## orthorhombic Ti2MnFePt4 (space group Cmmm)
HSE results
net spin moment: 0.98 μ_B/atom

## monoclinic SrPbTi2SnO8 (space group Cm)
HSE results
lowest zone-center optical phonon frequency (negative if imaginary): 68.27 cm-1

## tetragonal Sr2Sc (space group I4/mmm)
LDA results
remark: doubtful: it includes the strain energy of another functional's geometry
ΔHf: 0.29 eV per atom

## tetragonal V2In (space group I4/mmm)
LDA results
volume per atom: 15.0 Å3/atom

## tetragonal TiCuAu (space group I4mm)
MACE-MPA-0 (machine-learned potential) results
C44: 69.32 GPa
Hill-averaged Poisson ratio: 0.349

## orthorhombic MgHgZnSe3 (space group Pmm2)
GGA-PBEsol results
ΔHf: -0.68 eV per atom

## orthorhombic Rh5Sn (space group Cmmm)
r²SCAN+SOC results
volume per atom: 14.6 Å3/atom

## Hf2TiRuN4 (space group P2/m)
HSE results
ΔHf: -1.21 eV per atom